DFT results

crystal	space group	case	functional	remark	result
amorphous Ga-Zn-O with Ga:Zn = 2:1	-	O atom (bonded to 3 Ga at 1.82 to 2.00 Å), pristine structure from quench run 4	LAK on r²SCAN geometries	such values missed their lab check; a learned potential made the glass	quadrupole coupling C_Q of ¹⁷O -4.03 MHz
surface reaction SiH₂Cl₂* → SiHCl₂* + H* on silicon-terminated tetragonal WSi₂(112) precovered with 9.6 CO/nm²	-	1.24 nm² of surface per periodic cell	harmonic transition-state theory on rev-vdW-DF2	this method missed its lab check on clean surfaces' barriers; the surface itself rearranges; the layer rearranges into a lower form than its reference; the layer has a lower arrangement that the search missed; counts from the reactant's rearranged layer; the top may be too high, as its layer is in a higher form than the reactant's; the search may have missed a lower arrangement of the layer; may include a further rebuilding of the surface; the layer is metastable; only an estimate, as no saddle converged	log10 of the forward rate constant in s⁻¹ (200 °C) -5.2; log10 of the forward rate constant in s⁻¹ (300 °C) -2.3; log10 of the forward rate constant in s⁻¹ (400 °C) -0.3
wurtzite GaN	-	point defect Feᵢ, defect conc. 1E20/cm3, q = +1, 3 unpaired e⁻, directional avg., excl. free-carrier scattering	HSE06 (partly with r²SCAN force constants) + T-matrix and Boltzmann transport	the same calculation in r2SCAN missed its lab check on dopants that give free carriers; the defect's scattering is probably a little low; leaves out scattering by the defect's spin or reorientation	lattice thermal conductivity at 200 K 168 W/(m K); lattice thermal conductivity at 400 K 88.9 W/(m K); lattice thermal conductivity at 600 K 63.4 W/(m K)
SiH3 adsorbed on Si-terminated CoSi2(111) precovered with 0.7 iPr-dad per nm²	-	1.49 nm² cell, iPr-dad: 1,4-diisopropyl-1,4-diazabutadiene	RPBE//rev-vdW-DF2	the same calculation in rev-vdW-DF2 missed its lab check on clean surfaces	formation energy (against SiH4(g) and H2(g)) -0.49 eV
surface reaction CH₃CH₂I_ads → CH₂CH₂I_ads + H_ads on Ru(0001) with 2.9 × 10¹⁴ cm⁻² of preadsorbed CH₂CHCH₂	-	1.02 nm² of surface per periodic cell	harmonic transition-state theory on r²SCAN+rVV10//rev-vdW-DF2	the same calculation in rev-vdW-DF2 missed its lab check on clean surfaces' barriers; any barrier to entering the layer is left out	log10 of the reaction probability per collision from the gas (300 °C, if the layer doesn't block it) -0.1
cubic Ir	Fm3̄m	Mn impurity on the (111) surface, Mn substituting for an edge Ir atom of the close-packed B-type step (triangular microfacet) on unreconstructed vicinal (332), terrace width 12.5 Å, one Mn per 8.1 Å of step	PBEsol	-	height above the unrelaxed step edge -0.08 Å; offset from the unrelaxed step edge towards the lower terrace -0.12 Å; shortest Mn-Ir distance 2.59 Å
amorphous mixed oxide of indium, gallium and zinc in the atomic proportions 5:1:6	-	O atom (neighbours Zn at 1.92 Å (which has 4 O), Zn at 1.96 Å (4 O), Zn at 2.08 Å (3 O), In at 2.16 Å (6 O); 2.92 Å from the defect) at an O vacancy holding one H (charge -1; as H on metal; the missing O was bonded to 1 In, 1 Ga and 2 Zn; nearest metals Ga at 1.5 Å, Zn at 1.9 Å, In at 2.0 Å, Zn at 2.7 Å and Zn at 2.8 Å)	r2SCAN	not checked against measurements; a learned potential made the glass; it may ionize in a larger cell; metals trap two of the electrons, and in HSE06 such forms are almost never as stable as charge +1; without the cell's charged background, about 0.2 eV higher per unit of positive charge; with the core hole its sign may differ	initial-state O 1s binding-energy shift (relative to its element's mean in the defect-free film) 0.34 eV; initial-state O 1s binding-energy shift (relative to the same atom without the defect) 0.63 eV
rutile TiO₂	-	vanadium substitutional on Ti, charge -1, spin 1, about D2h symmetry, nucleus: V with 6 O at 2.00 to 2.01 Å, part of the defect and with the most spin	PBEsol on HSE06 geometries	-	net spin on the atom (in its Voronoi cell) 1.557 electrons
O dangling bond (backed by one Si) with Cl in place of the O near the interface of SiO2 on Si0.75Ge0.25(110) strained to Si	-	5.8 Å into the a-SiO₂ from interface 1	HSE06	one site in one model; not checked against measurements	passivation reaction energy (negative if exothermic) exchanging atoms with Cl2 molecules and O2 molecules (Fermi level at mid-gap of Si0.75Ge0.25) -0.21 eV
HfSiO4	I41/amd	Si on Hf's site next to a vacancy of O, charge -2	r2SCAN	-	Bader charge of O (one atom 2.7 Å from the defect's centre) -1.48 e; Bader charge of Hf (one atom 2.9 Å from the defect's centre) 2.61 e; Bader charge of O (one atom 2.9 Å from the defect's centre) -1.56 e; Bader charge of Si (one atom 3.0 Å from the defect's centre) 3.19 e; Bader charge of O (one atom 3.0 Å from the defect's centre) -1.58 e; Bader charge of Si (one atom 3.2 Å from the defect's centre) 3.19 e
alpha-Al2O3	R-3c	Bi on Al's site, net spin 0 μB at charge +2 and 1 μB at charge +1	r2SCAN	such values missed their lab check	emission width at 0 K (electron capture at charge +2) 0.68 eV
hydrogen interstitial defect in a-In-Sn-O, In/Sn = 9/1	-	structure 4, 153 atoms per cell	DD-PBE0	a learned potential made the glass; the activation energy is too high, to judge by measurements on In-Ga-Zn oxides	long-range migration barrier from the deepest site (charge +1) 1.14 eV